Calculated properties

According to HISS + transition-state theory with a kT/h prefactor, an O-vacancy defect near the HfO$_2$(100) (orthorhombic)/SiO$_2$ (amorphous) interface (0.7 Å into the orthorhombic HfO2 from interface 1, total charge +1, reaction: H in the O vacancy → the vacancy + H on a nearby anion) (remark: one path at one site in one model; not checked against measurements) has a log10 of the zero-point-corrected forward rate per second (at 125 °C) of -28.8, a log10 of the zero-point-corrected forward rate per second (at 400 °C) of -11.5, a log10 of the zero-point-corrected reverse rate per second (at 125 °C) of 8.2 and a log10 of the zero-point-corrected reverse rate per second (at 400 °C) of 10.4.
At the HSE06 + transition-state theory with a kT/h prefactor level, missing O atom near the interface of amorphous SiO$_2$ with amorphous InGaZnO$_4$ (1.3 Å into the amorphous InGaZnO4 from interface 1, total charge +2, reaction: H in the O vacancy + H on a nearby anion → the vacancy + H2) (remark: one path at one site in one model; not checked against measurements) shows a log10 of the zero-point-corrected forward rate per second (at 125 °C) of 6.9 and a log10 of the zero-point-corrected forward rate per second (at 400 °C) of 9.6.
According to HISS + transition-state theory with a kT/h prefactor, a regular O atom near the interface of amorphous Al2O3 on ZnO(11-20) (5.3 Å into the amorphous Al2O3 from interface 1, total charge +1, reaction: O-H → H on another O, sought towards the channel's middle) (remark: one path at one site in one model; not checked against measurements) has a log10 of the zero-point-corrected forward rate per second (at 125 °C) of 0.8, a log10 of the zero-point-corrected forward rate per second (at 400 °C) of 6.0, a log10 of the zero-point-corrected reverse rate per second (at 125 °C) of 0.5 and a log10 of the zero-point-corrected reverse rate per second (at 400 °C) of 5.8.
At the HSE06 + transition-state theory with a kT/h prefactor level, a Si dangling bond backed by two Si and one O near the SiO$_2$/Si$_{0.75}$Ge$_{0.25}$(001) interface, with the Si$_{0.75}$Ge$_{0.25}$ strained to Si (0.7 Å into the Si0.75Ge0.25 from interface 2, total charge -1, reaction: Si-H + H in a bond of the channel → bare Si + H2) (remark: one path at one site in one model; the bonds that change differ from those named; this method missed its lab check) shows a log10 of the zero-point-corrected forward rate per second (at 125 °C) of 1.1 and a log10 of the zero-point-corrected forward rate per second (at 400 °C) of 6.2.
According to RPBE + transition-state theory with a kT/h prefactor, unsaturated Si bond on an Si atom bonded to one Ge, one O and one Si near the interface of HfO$_2$/SiO$_2$ on Si$_{0.75}$Ge$_{0.25}$(001) with the in-plane lattice constant of Si (0.6 Å into the Si0.75Ge0.25 from interface 1, the upper (001) face of Si0.75Ge0.25 against SiO2, total charge 0, reaction: Si-H → bare Si + H on a nearby anion) (remark: one path at one site in one model; the same calculation in HSE06 missed its lab check) has a log10 of the zero-point-corrected forward rate per second (at 125 °C) of -26.9 and a log10 of the zero-point-corrected forward rate per second (at 400 °C) of -10.4.
At the r2SCAN+rVV10 + transition-state theory with a kT/h prefactor level, a regular Hf-O bond near the interface of amorphous HfO2 on amorphous In2O3 (2.0 Å into the amorphous HfO2 from interface 1, total charge 0, reaction: Hf-O + H2 → Hf-H + H-O) (remark: one path at one site in one model; an end point may not be fully relaxed; not checked against measurements) shows a log10 of the zero-point-corrected forward rate per second (at 125 °C) of -5.1 and a log10 of the zero-point-corrected forward rate per second (at 400 °C) of 2.5.
According to HISS + transition-state theory with a kT/h prefactor, a normal C-C bond near the interface between SiO$_2$ and the polar faces of 4H-SiC (model 4) (1.1 Å into the 4H-SiC from interface 1, the Si face, (0001), of 4H-SiC against SiO2, total charge 0, reaction: C-C + H2 → C-H + H-C) (remark: one path at one site in one model; not checked against measurements) has a log10 of the zero-point-corrected forward rate per second (at 125 °C) of -34.5, a log10 of the zero-point-corrected forward rate per second (at 400 °C) of -14.9, a log10 of the zero-point-corrected reverse rate per second (at 125 °C) of -33.0 and a log10 of the zero-point-corrected reverse rate per second (at 400 °C) of -14.0.
At the r2SCAN + transition-state theory with a kT/h prefactor level, a near-interface Ga dangling bond backed by three N, Si$_3$N$_4$ on the polar faces of GaN (0.6 Å into the GaN from interface 1, the Ga face, (0001), of GaN against Si3N4, total charge 0, reaction: among the atoms of Ga-H + HF, a step that breaks Ga-H, Ga-F, Si-F and N-H and forms Ga-F and H-H) (remark: one path at one site in one model; a more direct path may be much lower; not checked against measurements) shows a log10 of the zero-point-corrected forward rate per second (at 125 °C) of -5.1, a log10 of the zero-point-corrected forward rate per second (at 400 °C) of 2.5, a log10 of the zero-point-corrected reverse rate per second (at 125 °C) of -0.4 and a log10 of the zero-point-corrected reverse rate per second (at 400 °C) of 5.2.
At the RPBE + transition-state theory with a kT/h prefactor level, an In dangling bond (backed by two As and one O) near the interface of HfO2 on In-terminated InAs(001) (0.3 Å into the InAs from interface 1, the upper cation-terminated (001) face of InAs against HfO2, total charge 0, reaction: In• + HF → In-F + H) (remark: one path at one site in one model; the released atom ends up bonded, not free; not checked against measurements) shows a log10 of the zero-point-corrected forward rate per second (at 125 °C) of 8.9, a log10 of the zero-point-corrected forward rate per second (at 400 °C) of 10.8, a log10 of the zero-point-corrected reverse rate per second (at 125 °C) of 4.4 and a log10 of the zero-point-corrected reverse rate per second (at 400 °C) of 8.1.
At the HSE06 + transition-state theory with a kT/h prefactor level, a Ge dangling bond (backed by three Ge) near the interface of GeO2 on Ge(001) (1.5 Å into the Ge from interface 2, total charge +1, reaction: Ge-H + H on an anion → bare Ge + H2) (remark: one path at one site in one model; the reactants have a lower arrangement; not checked against measurements) shows a log10 of the zero-point-corrected forward rate per second (at 125 °C) of -4.0 and a log10 of the zero-point-corrected forward rate per second (at 400 °C) of 3.1.
At the r2SCAN + transition-state theory with a kT/h prefactor level, missing O atom near the interface of amorphous HfO$_2$ with amorphous InGaZnO$_4$ (1.5 Å into the amorphous HfO2 from interface 2, total charge +1, reaction: H in the O vacancy → the vacancy + H on a nearby anion) (remark: one path at one site in one model; not checked against measurements) shows a log10 of the zero-point-corrected forward rate per second (at 125 °C) of 0.9, a log10 of the zero-point-corrected forward rate per second (at 400 °C) of 6.0, a log10 of the zero-point-corrected reverse rate per second (at 125 °C) of 5.2 and a log10 of the zero-point-corrected reverse rate per second (at 400 °C) of 8.6.
According to RPBE + transition-state theory with a kT/h prefactor, an S vacancy near the interface of amorphous Al$_2$O$_3$ on monolayer MoS$_2$ (1.5 Å into the monolayer MoS2 from interface 1, total charge 0, reaction: the S vacancy + H2 → 2 H on its cations) (remark: one path at one site in one model; not checked against measurements) has a log10 of the zero-point-corrected forward rate per second (at 125 °C) of 4.1, a log10 of the zero-point-corrected forward rate per second (at 400 °C) of 8.0, a log10 of the zero-point-corrected reverse rate per second (at 125 °C) of 2.0 and a log10 of the zero-point-corrected reverse rate per second (at 400 °C) of 6.7.
According to r2SCAN + transition-state theory with a kT/h prefactor, a threefold-coordinated Ga atom with one dangling bond and three N neighbours, near the interface between Al$_2$O$_3$ and Al$_{0.25}$Ga$_{0.75}$N(0001) (0.9 Å into the Al0.25Ga0.75N from interface 1, the Ga face, (0001), of Al0.25Ga0.75N against Al2O3, total charge 0, reaction: Ga-H + HF → Ga-F + H2) (remark: one path at one site in one model; an end point may not be fully relaxed; not checked against measurements) has a log10 of the zero-point-corrected forward rate per second (at 125 °C) of 10.4 and a log10 of the zero-point-corrected forward rate per second (at 400 °C) of 11.7.
According to HISS + transition-state theory with a kT/h prefactor, a Si dangling bond (backed by three O) near the interface of SiO2 on Si(001) (model 4) (3.8 Å into the amorphous SiO2 from interface 1, total charge 0, reaction: Si• + H2 → Si-H + H) (remark: one path at one site in one model; the same calculation in HSE06 missed its lab check) has a log10 of the zero-point-corrected forward rate per second (at 125 °C) of 9.2, a log10 of the zero-point-corrected forward rate per second (at 400 °C) of 10.9, a log10 of the zero-point-corrected reverse rate per second (at 125 °C) of 10.5 and a log10 of the zero-point-corrected reverse rate per second (at 400 °C) of 11.7.
According to HISS + transition-state theory with a kT/h prefactor, an N dangling bond (backed by two Si) near the interface of Si3N4 on the polar faces of Al0.25Ga0.75N (3.3 Å into the amorphous Si3N4 from interface 1, the metal face, (0001), of Al0.25Ga0.75N against Si3N4, total charge 0, reaction: N-H + H′2 → N-H′ + HH′) (remark: one path at one site in one model; not checked against measurements) has a log10 of the zero-point-corrected forward rate per second (at 125 °C) of -13.2, a log10 of the zero-point-corrected forward rate per second (at 400 °C) of -2.3, a log10 of the zero-point-corrected reverse rate per second (at 125 °C) of -13.2 and a log10 of the zero-point-corrected reverse rate per second (at 400 °C) of -2.3.
At the r2SCAN+rVV10 + transition-state theory with a kT/h prefactor level, an O vacancy near the interface of orthorhombic Hf0.5Zr0.5O2(100) on amorphous SiO2 (5.0 Å into the amorphous SiO2 from interface 1, total charge 0, reaction: Si-Si + H2O → Si-OH + H-Si) (remark: one path at one site in one model; may include a change elsewhere in the stack; the start differs between HSE06 and r2SCAN; not checked against measurements) shows a log10 of the zero-point-corrected forward rate per second (at 125 °C) of -1.7 and a log10 of the zero-point-corrected forward rate per second (at 400 °C) of 4.5.
At the r2SCAN + transition-state theory with a kT/h prefactor level, missing O atom near the interface of amorphous HfO$_2$ with amorphous InGaZn$_4$O$_7$ (2.9 Å into the amorphous InGaZn4O7 from interface 2, total charge 0, reaction: the O vacancy + H2 → 2 H on its cations) (remark: one path at one site in one model; the reactants have a lower arrangement; not checked against measurements) shows a log10 of the zero-point-corrected forward rate per second (at 125 °C) of 8.9 and a log10 of the zero-point-corrected forward rate per second (at 400 °C) of 10.8.
At the r2SCAN + transition-state theory with a kT/h prefactor level, a Si dangling bond (backed by three Si, a model of the Pb1 centre) near the interface of Si(001)/Si$_4$O$_5$N$_2$ interface (1.0 Å into the Si from interface 2, total charge 0, reaction: Si-H + H′2 → Si-H′ + HH′) (remark: one path at one site in one model; an end point may not be fully relaxed; the same calculation in HSE06 missed its lab check) shows a log10 of the zero-point-corrected forward rate per second (at 125 °C) of -26.7, a log10 of the zero-point-corrected forward rate per second (at 400 °C) of -10.3, a log10 of the zero-point-corrected reverse rate per second (at 125 °C) of -26.7 and a log10 of the zero-point-corrected reverse rate per second (at 400 °C) of -10.3.
According to HSE06 + transition-state theory with a kT/h prefactor, a Si dangling bond (backed by two N and one O) near the interface of Si2N2O on Si(001) (3.4 Å into the amorphous Si2N2O from interface 2, total charge 0, reaction: Si-H + H′2 → Si-H′ + HH′) (remark: one path at one site in one model; not checked against measurements) has a log10 of the zero-point-corrected forward rate per second (at 125 °C) of -18.0, a log10 of the zero-point-corrected forward rate per second (at 400 °C) of -5.1, a log10 of the zero-point-corrected reverse rate per second (at 125 °C) of -18.0 and a log10 of the zero-point-corrected reverse rate per second (at 400 °C) of -5.2.
At the RPBE + transition-state theory with a kT/h prefactor level, a near-interface Ga dangling bond backed by three N, SiO$_2$ on the polar faces of Al$_{0.25}$Ga$_{0.75}$N (0.6 Å into the Al0.25Ga0.75N from interface 1, the metal face, (0001), of Al0.25Ga0.75N against SiO2, total charge 0, reaction: among the atoms of Ga• + HF, a step that breaks O-H and forms O-H) (remark: one path at one site in one model; a more direct path may be much lower; more than one step, with one saddle converged; the reactants have a lower arrangement; not checked against measurements) shows a log10 of the zero-point-corrected forward rate per second (at 125 °C) of 3.2 and a log10 of the zero-point-corrected forward rate per second (at 400 °C) of 7.4.
At the HSE06 + transition-state theory with a kT/h prefactor level, missing O atom near the interface of amorphous ZrO$_2$ with amorphous Al$_2$O$_3$ (0.1 Å into the amorphous Al2O3 from interface 1, total charge +1, reaction: H in the O vacancy → the vacancy + H on a nearby anion) (remark: one path at one site in one model; not checked against measurements) shows a log10 of the zero-point-corrected forward rate per second (at 125 °C) of -13.1 and a log10 of the zero-point-corrected forward rate per second (at 400 °C) of -2.2.
According to LC-ωPBE + transition-state theory with a kT/h prefactor, a Si dangling bond (backed by two Si and one O) near the interface of Al-doped HfO2/SiO2 on Si(001) (0.5 Å into the Si from interface 1, the upper (001) face of Si against SiO2, total charge 0, reaction: Si• + H2 → Si-H + H) (remark: one path at one site in one model; the same calculation in HSE06 missed its lab check) has a log10 of the zero-point-corrected forward rate per second (at 125 °C) of 3.5 and a log10 of the zero-point-corrected forward rate per second (at 400 °C) of 7.6.
At the r2SCAN + transition-state theory with a kT/h prefactor level, near-interface regular Hf–O bond, a-HfO$_2$ on a-InGa$_3$Zn$_2$O$_8$ (1.6 Å into the amorphous HfO2 from interface 2, total charge 0, reaction: Hf-O + H2 → Hf-H + H-O) (remark: one path at one site in one model; not checked against measurements) shows a log10 of the zero-point-corrected forward rate per second (at 125 °C) of 2.1, a log10 of the zero-point-corrected forward rate per second (at 400 °C) of 6.7, a log10 of the zero-point-corrected reverse rate per second (at 125 °C) of 10.4 and a log10 of the zero-point-corrected reverse rate per second (at 400 °C) of 11.6.
At the HSE06 + transition-state theory with a kT/h prefactor level, an In dangling bond (backed by two P and one O) near the interface of HfO2 on In-terminated InP(001) (0.9 Å into the InP from interface 2, the lower cation-terminated (001) face of InP against HfO2, total charge 0, reaction: In• + H2 → In-H + H) (remark: one path at one site in one model; the dangling bond's spin starts on another atom; the released atom ends up bonded, not free; not checked against measurements) shows a log10 of the zero-point-corrected forward rate per second (at 125 °C) of -9.0, a log10 of the zero-point-corrected forward rate per second (at 400 °C) of 0.2, a log10 of the zero-point-corrected reverse rate per second (at 125 °C) of 6.5 and a log10 of the zero-point-corrected reverse rate per second (at 400 °C) of 9.3.